Simulation summary

Task: estimate the r2SCAN result for U5C3S2 (space group R-3m).
Answer: reaction exothermicity with solid iron 0.05 eV/atom and mass of Fe taken up in step 1 relative to initial sample mass 2.2 %

Q: What does r2SCAN give for U₅CN₃ (space group P3m1)?
A: The reaction exothermicity with solid iron is 0.00 eV/atom and the mass of Fe taken up in step 1 relative to initial sample mass is 0.0 %.